Calculated properties

Crystal & Symmetry & Functional & Intrinsic resistivity at 300 K [uOhm cm] \\
\hline
monoclinic Ta$_2$VGeSi$_5$ & C2 & PBEsol & 40 \\